According to r2SCAN with spin–orbit coupling, C16H20O3S (#9) has a spin-orbit-induced spin splitting in the valence band of 0.00 meV and a CB spin splitting of 0.00 meV.